Calculated properties

- Pb2CdSnTe4 (I4/mmm): DFT (LDA) (remark: doubtful: it includes the strain energy of another functional's geometry) energy per atom referenced to the P4mm-ordered phase with 29% unlike pairs -0.052 meV per atom